Simulation summary

Within HSE, Ge substituting for C (site 2 of 2) in Hf4Ti2Al3C3 [C2/c] (1 in 6) is found to have a ΔE_sub of 3.53 eV.

ordered SrPbSTe0.5Se0.5 [Pm, #6] was studied in AM05, where its calculated E_gap equals 1.59 eV.

Within r²SCAN, ordered Sn0.25Ge0.75Se0.25S0.25Te0.5 [Pm, #6] (remark: doubtful: it includes the strain energy of another functional's geometry) is found to have a ΔE_f of -0.13 eV atom⁻¹.

Within LDA, the (110) surface of Heusler NbNi2Ga [Fm-3m] (8.4 Å film) is found to have an electron work function of 4.58 eV.

BiIn2LaSe4 [P2/m, #10] was studied in GGA-PBEsol, where its ΔE_f equals -0.82 eV atom⁻¹.

The neutral V_B defect in AlBaBO3F2 [P63/m, #176] (vs. pure elements, 48 atoms/cell) was studied in MACE-MPA-0 (machine-learned potential), where its E_form equals 9.61 eV.

The (100) surface of KAg2SbSe4 [I-42m] (7.0 Å film) was studied in r²SCAN, where its CBM depth below vacuum equals 4.04 eV.

Within LDA, a (001)-oriented Mo2TaSi6 surface [C2/m, #12] (thickness t = 9.0 Å) is found to have an electron work function of 4.37 eV.

Within HISS, a (10-10)-oriented Sn6MgBa2 surface [P-3m1, #164] (thickness t = 6.0 Å) (remark: doubtful) is found to have an electronic DOS in a window of about ±0.2 eV centered on the Fermi energy of 0.353 states/eV per atom.

Within HSE, a (100)-oriented CuRhSe4 surface [P2/m, #10] (thickness t = 14.4 Å) (remark: doubtful: it includes the strain energy of another functional's geometry) is found to have a specific surface energy of 0.50 J/m^2.

Mg2ZrIr3 [Cmmm] was studied in GGA-PBEsol, where its ΔE_f equals -0.58 eV atom⁻¹.

Within r²SCAN, RhCo3Sb8 [P1, #1] is found to have an electronic DOS in a window of about ±0.4 eV centered on the Fermi energy of 0.212 states/eV per atom and a RhSb2–CoSb2 mixing energy (P21/c endmembers as reference) of 6.833 meV per atom.